DFT results

When Sr₃Ca₂Bi₂O₂ (P4̄m2, no. 115) is calculated with DFT (PBEsol) (remark: doubtful: the cell and its end members may not have kept one structure), the enthalpy of mixing ΔH_mix from the P4/mmm end members Sr₅Bi₂O₂ and Ca₅Bi₂O₂ is 30.55 meV atom⁻¹.